First-principles data

We ran r²SCAN on YMgAg2 [Fm-3m] and found that its wavelength (dip in reflectance) is 420 nm and its reflectance (dip in reflectance) is 36 %. We ran r2SCAN+rVV10 on Sr₂Ca₄Sb₃F₂ [I4/mmm] and found that its wavelength (dip in reflectance) is 420 nm and its reflectance (dip in reflectance) is 30 %.